| formula | space group | functional | theoretical electronic band gap [eV] |
|---|---|---|---|
| hexagonal Zn4GaAlO7 | P6_3/mmc | r²SCAN | 1.66 |
| post-aragonite SrCO3 | - | HSE06 | 6.58 |